Calculated properties

* bare β-Si3N4 (0001) surface, surface Si atom (bonded to 3 N, and to O of the adsorbate; 0.1 Å below the adsorbate-free surface's top heavy atom) beside reacted MeOH (split into CH3O (on Si) and H (on N)), coverage 0.67 per nm²: HSE06 ΔSCF on r²SCAN+rVV10 geometries (remark: its lab check passed, but had no case like this; the surface is metastable, as it has a lower form; other products may be lower) binding energy Eb of the silicon 2p3/2 level with respect to the vacuum level of the surface without adsorbates (calibrated to one measured line) 107.32 eV, silicon 2p3/2 core-electron binding energy shift (ΔCEBE) from the same level in the substrate 0.51 eV
* dimerized Si(100) (2×1) with a monolayer of H, one on each dimer atom, surface Si atom (bonded to 3 Si, and to Si of the adsorbate; level with the adsorbate-free surface's top heavy atom) beside the adsorbed product of the step Si-H* + Si2Cl6 → Si-Si(SiCl3)Cl2* + HCl (SiCl3 = trichlorosilyl), coverage 0.85 per nm²: r²SCAN ΔSCF on r²SCAN+rVV10 geometries (remark: its lab check passed, but had no case like this; the product may have lower forms) binding energy Eb of the silicon 2p3/2 level with respect to the vacuum level of the surface without adsorbates (calibrated to one measured line) 104.06 eV, silicon 2p3/2 core-electron binding energy shift (ΔCEBE) from the same level in the substrate 0.21 eV, initial-state component of the Si 2p3/2 binding energy shift with respect to the substrate line 0.13 eV, relaxation contribution to the Si 2p3/2 chemical shift with respect to the substrate peak 0.08 eV
* amorphous SiO2 with a surface OH density of 4.1 nm⁻², surface Si atom (bonded to 3 O, and to S of the adsorbate; 1.7 Å below the adsorbate-free surface's top heavy atom) beside the adsorbed product of the step OH* + EtSH → SEt* + H2O, coverage 0.69 per nm²: HSE06 ΔSCF on r²SCAN+rVV10 geometries (remark: its lab check passed, but had no case like this; one small patch, and a learned potential made the glass; the surface is metastable, as it has a lower form; the product may have lower forms) binding energy Eb of the silicon 2p3/2 level with respect to the vacuum level of the surface without adsorbates (calibrated to one measured line) 108.43 eV, silicon 2p3/2 core-electron binding energy shift (ΔCEBE) from the same level in the substrate -0.48 eV
* clean NiSi(010) slab (Miller indices referred to the Pnma cell with b shortest), surface Si atom (bonded to 4 Ni and Si, and to Cl of the adsorbate; level with the adsorbate-free surface's top heavy atom; one of 2 alike) beside intact adsorbed TiCl4, coverage 0.89 per nm²: r²SCAN ΔSCF on r²SCAN+rVV10 geometries (remark: its lab check passed, but had no case like this; the thin slab distorts; the surface is metastable, as it has a lower form; may be in another magnetic state; at best metastable, as a reacted form is lower) Si 2p3/2 binding energy (referenced to the Fermi level, calibrated to one measured line) 99.87 eV, silicon 2p3/2 core-electron binding energy shift (ΔCEBE) from the same level in the substrate 0.30 eV, initial-state component of the Si 2p3/2 binding energy shift with respect to the substrate line 0.28 eV, relaxation contribution to the Si 2p3/2 chemical shift with respect to the substrate peak 0.02 eV
* pristine CoSi2(111) terminated by a complete Si–Co–Si triple layer, surface Si atom (bonded to 3 Co and 3 Si, and to Cl of the adsorbate; level with the adsorbate-free surface's top heavy atom) beside intact adsorbed AlMe2Cl, coverage 0.91 per nm²: r²SCAN ΔSCF on r²SCAN+rVV10 geometries (remark: its lab check passed, but had no case like this; at best metastable, as a reacted form is lower) Si 2p3/2 binding energy (referenced to the Fermi level, calibrated to one measured line) 99.62 eV, silicon 2p3/2 core-electron binding energy shift (ΔCEBE) from the same level in the substrate 0.23 eV, initial-state component of the Si 2p3/2 binding energy shift with respect to the substrate line 0.28 eV, relaxation contribution to the Si 2p3/2 chemical shift with respect to the substrate peak -0.05 eV
* bare (111)-oriented copper surface, Si atom (bonded to 3 H, and to 2 Cu of the surface; one of 2 alike) of intact adsorbed Si3H8, coverage 1.14 per nm²: RPBE ΔSCF on r²SCAN+rVV10 geometries (remark: its lab check passed, but had no case like this; partly dissociated, with a bond stretched by over 18%) Si 2p3/2 binding energy (referenced to the Fermi level, calibrated to one measured line) 99.84 eV
* bare RuAl (110) substrate, Si atom (in C2H6Si; bonded to 2 C, and to 2 Ru of the surface) of reacted SiMe3Cl (split into C2H6Si (on Ru), CH3 (on Ru) and Cl (on Al and Ru)), coverage 1.00 per nm²: PBEsol ΔSCF on r²SCAN+rVV10 geometries (remark: its lab check passed, but had no case like this; other products may be lower) Si 2p3/2 binding energy (referenced to the Fermi level, calibrated to one measured line) 99.24 eV
* bare (111)-oriented rhodium surface, Si atom (bonded to 3 Cl and Si; one of 2 alike) of intact adsorbed Si2Cl6, coverage 1.01 per nm²: PBEsol ΔSCF on r²SCAN+rVV10 geometries (remark: its lab check passed, but had no case like this; at best metastable, as a reacted form is lower) Si 2p3/2 binding energy (referenced to the Fermi level, calibrated to one measured line) 102.21 eV